DFT results

PbCd3SeS3 (space group Cm) was studied in r²SCAN, where its mass density equals 5.330 g/cc, its ⟨d$_{NN}$⟩ equals 2.593 Å, its cell length a equals 8.381 Å, its lattice parameter b equals 8.779 Å, its unit-cell edge length c equals 7.120 Å and its lattice angle β of the conventional cell equals 121.1 °. Within r²SCAN, YVB$_{4}$ (space group P6/mmm, no. 191) is found to have a mass density of 5.243 g/cc, a ⟨d$_{NN}$⟩ of 2.025 Å, a cell length a of 3.087 Å, a unit-cell edge length c of 7.024 Å and an average Y-site bond length (12 nearest neighbors) of 2.685 Å. Within r²SCAN+D3(BJ), Hf$_{3}$S$_{4}$Se$_{2}$ (space group P3m1, no. 156) is found to have a mass density of 6.509 g/cc, a ⟨d$_{NN}$⟩ of 2.569 Å, a cell length a of 3.669 Å, a unit-cell edge length c of 17.98 Å and an average Hf-site bond length (6 nearest neighbors) of 2.583 Å. Ga$_{2}$Al$_{2}$BiSb$_{3}$ (space group C2, no. 5) was studied in r²SCAN, where its mass density equals 5.336 g/cc, its ⟨d$_{NN}$⟩ equals 2.673 Å, its cell length a equals 13.87 Å, its lattice parameter b equals 6.204 Å, its unit-cell edge length c equals 6.205 Å and its lattice angle β of the conventional cell equals 116.5 °. Hf$_{3}$TaO (space group Pm$\bar{3}$m, no. 221) (+4.5% uniaxial deformation along [110]) was studied in r²SCAN, where its mass density equals 13.66 g/cc, its ⟨d$_{NN}$⟩ equals 2.401 Å, its shortest Hf nearest-neighbour distance equals 2.167 Å, its longest Hf–neighbour distance in the first coordination sphere equals 2.268 Å and its average Poisson strain equals -1.172 %. dipotassium monoxide (K$_{2}$O) (space group P4$_{2}$/mnm, no. 136) was studied in PBEsol, where its mass density equals 2.052 g/cc, its ⟨d$_{NN}$⟩ equals 2.635 Å, its cell length a equals 6.054 Å, its unit-cell edge length c equals 4.159 Å and its average K-site bond length (3 nearest neighbors) equals 2.644 Å. Experimentally, K2O (cubic, Fm-3m) has a density of 2.32 g/cm³ (298 K). Within r²SCAN, IrRuGe (space group P$\bar{6}$2m, no. 189) is found to have a mass density of 13.90 g/cc, a ⟨d$_{NN}$⟩ of 2.431 Å, a cell length a of 6.270 Å, a unit-cell edge length c of 3.850 Å and an average Ru-site bond length (11 nearest neighbors) of 2.804 Å. Within PBEsol, W$_{2}$TaMo$_{3}$ (space group P4mm, no. 99) is found to have a mass density of 14.67 g/cc, a ⟨d$_{NN}$⟩ of 2.726 Å, a cell length a of 3.157 Å, a unit-cell edge length c of 9.502 Å and an average W-site bond length (14 nearest neighbors) of 2.918 Å.